{"compound": "Cl substituting for Ir at the Σ5 (310)[001] symmetric tilt grain boundary in IrAl with the CsCl structure", "system": "Ir substitutional site, 0.8 Å off the boundary plane, 1 solute/0.85 nm²", "method": "r²SCAN", "remark": "not checked against measurements", "ΔE_seg from a substitutional site in bulk IrAl (negative = attractive) [eV]": -2.03}
{"compound": "interstitial Cl in amorphous In-Ga oxide (In:Ga = 1:5)", "system": "at a site where it rests at charge -1 as a chloride ion, with Cl bonded to Ga at 2.51 Å, Fermi level at the conduction band minimum, against ½Cl2", "method": "DD-PBE0", "remark": "a learned potential made the glass; not checked against measurements; one site in one model", "E^f (q = -1) [eV]": -2.12}
{"compound": "clean (-111)-oriented monoclinic HfO2 surface", "system": "surface Hf atom (bonded to 6 O, and to C of the adsorbate; 1.1 Å below the adsorbate-free surface's top heavy atom) beside intact adsorbed CO, coverage 0.76 × 10¹⁴ cm⁻²", "method": "PBEsol ΔSCF on r2SCAN+rVV10 geometries", "remark": "its lab check passed, but had no case like this; its calibration, in a metal, may not carry over; less sure for a transition metal in a compound", "binding energy E_b of the hafnium 4f7/2 level with respect to the vacuum level of the surface without adsorbates (calibrated to one measured line) [eV]": 21.48}
{"compound": "Al(CH3)3 on Al-terminated Al3Ti(110) with 10.0 Cl atoms per nm² preadsorbed", "system": "cell cross-section 1.4 nm^2", "method": "r2SCAN+rVV10//rev-vdW-DF2", "remark": "the same calculation in rev-vdW-DF2 missed its lab check on clean surfaces; the surface itself rearranges; an adsorbed state may be short-lived; the layer has a lower arrangement that the search missed; may include a further rebuilding of the surface; it binds differently on the clean surface", "ΔΔE_ads vs. clean surface (positive = weaker binding) [eV]": 0.55}
{"compound": "a free-standing (-111) film of 6 cation layers cut from monoclinic (P21/c) ZrO2", "system": "bare, doped with 1 N for O and 1 F for O per 44 Å² cell, dopants in the outermost cation layer", "method": "r2SCAN+rVV10", "remark": "this method missed its lab check", "E_seg relative to the film center (negative favors segregation) [eV per N]": -0.707}
{"compound": "fluorine incorporated in place of oxygen in an amorphous InGaZnO4 network quenched at 270 kelvin per picosecond", "system": "on O site, pre-defect bond distances to Ga/In/In = 1.82/2.13/2.18 Å", "method": "r²SCAN", "remark": "a learned potential made the glass; not checked against measurements; one site in one model", "Fermi level, counted upwards from the conduction band minimum, at which the ion takes two electrons and parts into a neutral O vacancy and a distant ion (charge +1) [eV]": 0.63}
{"compound": "bare, distorted (100) surface of cubic TaN", "system": "O atom (bonded to C and Si) of intact adsorbed Si(OEt)4, coverage 0.65 × 10¹⁴ cm⁻²", "method": "RPBE ΔSCF on r2SCAN+rVV10 geometries", "remark": "not checked against measurements; the thin slab distorts; the surface is metastable, as it has a lower form; the slab is probably too thin, so it may be 0.4 eV off; the hole is probably overscreened in this small cell", "core-level O 1s binding-energy shift (relative to O bonded to C and Si in gaseous Si(OEt)4, after adding the adsorbate-free surface's work function) [eV]": -0.87}
{"compound": "bare Ir(111)", "system": "band of the rock of CH2 bonded to C and Zn (mixed with the rock of CH3 bonded to C; one mode per cell) at the reacting site before the step ZnEt* → Zn* + Et* (earlier: ZnEt2 dissociates at its bond to Et), 1.0 nm² cell", "method": "r2SCAN+rVV10", "remark": "noisy force constants", "contribution of the assigned motion to the band [%]": 73}
{"compound": "complex of one oxygen vacancy and 2 hydrogen atoms near the a-Al2O3/a-SiO2 interface", "system": "5.2 Å deep in a-Al2O3, measured from interface 1", "method": "r²SCAN", "remark": "one site in one model; not checked against measurements", "energy released on binding 2 free H atoms at constant charge 0 [eV]": 6.13, "binding energy of 2 H relative to free atoms (positive = bound), with the Fermi level at the conduction band minimum of amorphous Al2O3 [eV]": 5.84}
{"compound": "reaction (CH3)2NNH2* → N(CH3)2* + NH2* on Ru(0001) precovered with 1.3 dmbd per nm²", "system": "1.59 nm² cell, dmbd: 2,3-dimethylbutadiene", "method": "rev-vdW-DF2", "remark": "this method missed its lab check on clean surfaces' barriers; any barrier to entering the layer is left out", "transition-state energy referenced to the vapour-phase reactant [eV]": -1.14}
{"compound": "an adatom of Cr on free-standing monolayer 1T-SnS2", "method": "HSE", "remark": "at one charge the adatom has sunk in, nearly as a split interstitial; such values missed their lab check", "E(2+/1+) - E_VBM [eV]": 0.53, "E_CBM - E(2+/1+) [eV]": 1.99, "position of the +2/+1 defect transition level relative to E_vac [eV]": -6.91}
{"compound": "clean Mo(110) surface", "system": "Si atom (in CH3Si; bonded to C, and to 4 Mo of the surface) of reacted SiMeCl3 (split into CH3Si (on Mo) and 3 × Cl (on Mo)), coverage 0.89 × 10¹⁴ cm⁻²", "method": "RPBE ΔSCF on r2SCAN+rVV10 geometries", "remark": "its lab check passed, but had no case like this; other products may be lower", "Si 2p3/2 binding energy (referenced to the Fermi level, calibrated to one measured line) [eV]": 98.83}
{"compound": "single Cr adatom at an A step (with a square microfacet) of Pd(111)", "method": "GGA-PBEsol", "remark": "the same calculation in r2SCAN+rVV10 missed its lab check on barriers", "terrace hopping barrier, upper terrace [eV]": 0.077, "ledge diffusion barrier, hopping at the foot of the step [eV]": 0.540, "step-descent barrier by hopping, from the upper step edge [eV]": 0.620, "ESB for a descending hop (descent transition state relative to terrace transition state) [eV]": 0.597, "interlayer diffusion barrier by the exchange (push-out) mechanism, from the upper step edge [eV]": 0.156, "saddle-point energy for step descent by exchange relative to the terrace-diffusion saddle point [eV]": 0.133}
{"compound": "α-cristobalite SiO2(101) with 4.9 single silanols per nm²", "system": "reaction O-H* + AlH3(NEtMe2) → O-AlH2(NEtMe2)* + H2 (first ligand exchange), 1.63 nm² cell", "method": "RPBE//r2SCAN+rVV10", "remark": "r2SCAN+rVV10 missed its lab check on barriers", "barrier height ΔE‡ referenced to the adsorbed reactant state [eV]": 0.66, "E_TS relative to the separated reactants [eV]": 0.53, "reverse barrier from the adsorbed products [eV]": 1.84}
{"compound": "wurtzite GaN", "space_group": "P63mc", "system": "Rh on Ga's site, charge -1, spin 3/2, about C3v symmetry, nucleus: Ga with 4 N at 1.90 to 1.96 Å, 3.2 Å from the atom with the most spin, mean of 3 alike", "method": "r2SCAN on HSE06 geometries", "remark": "the isotropic part lacks core polarization; in a test radical the isotropic part was over 25% off the all-electron value", "A_iso(⁶⁹Ga) [MHz]": -1.97, "axial hyperfine coupling constant b of ⁶⁹Ga (with A∥ = a + 2b) [MHz]": -0.59}
{"compound": "Si(001)–HfO2 interface", "system": "added O atom (bonded to 1 H at 0.98 Å and 1 Si at 1.64 Å with an angle of 115°; 0.6 Å into the amorphous HfO2 from the interface) at a Si dangling bond (backed by two Si and one O) with added OH (charge 0; 0.4 Å into the amorphous HfO2 from the interface) in a stack", "method": "HSE", "remark": "one small model of the interface", "IAO atomic charge of oxygen in the electronic ground state [e]": -0.83}